| compound | system | functional | remark | per-cell reduction in infrared intensity I_IR, from peak height as a single-line equivalent [km/mol] |
|---|---|---|---|---|
| α-cristobalite SiO2(101) with 4.9 single silanols per nm² | loss peak (mostly the O-H stretch of weakly hydrogen-bonded OH bonded to Si; the 3rd highest in wavenumber of 3 such) in the infrared difference spectrum (after less before, reacting groups only, field normal to the surface, 20 cm-1 line width) of the step O-MoOCl3* + NH3 → O-MoOCl2(NH2)* + HCl (earlier: MoOCl4 binds at O-H and loses Cl as HCl), 1.6 nm² cell | r²SCAN+rVV10 | not checked against measurements; the product may have lower forms | 16 |